{"compound": "parallel-stacked MoSi2N4 bilayer on the sliding path from AbBcBbA BcCaCcB to AbBcBbA CaAbAaC stacking", "system": "under a vertical pressure of 8 GPa, sites lettered from the bottom, anions in capitals", "method": "r2SCAN+rVV10", "remark": "not checked against measurements", "lattice constant (fixed at the lone layer's) [Å]": 2.891, "change in the electrostatic potential step (vacuum above minus below) [mV]": -662.6, "switchable 2D polarization (half the magnitude of the change in the vertical dipole per area) [pC/m]": 2.934, "sliding barrier [meV per unit cell]": 38.20, "sliding barrier per area [meV/Å²]": 5.278, "peak interlayer shear stress [MPa]": 1577}
{"compound": "amorphous multicomponent oxide with In, Ga and Zn cations in a mole ratio of 1:2:1", "system": "O atom (bonded to 2 In and 2 Ga; 3.04 Å from the defect) at an O vacancy holding one H (charge -1; as H on metal; the missing O was bonded to 1 In, 1 Ga and 1 Zn; nearest metals In at 1.6 Å, Zn at 1.9 Å, Ga at 2.1 Å, Ga at 3.1 Å and Ga at 3.3 Å)", "method": "r2SCAN", "remark": "such values missed their lab check; a learned potential made the glass; it may ionize in a larger cell; metals trap two of the electrons, and in HSE06 such forms are almost never as stable as charge +1; includes a lasting rearrangement of the glass", "quadrupole coupling C_Q of ¹⁷O [MHz]": 2.70, "field-gradient asymmetry η": 0.33}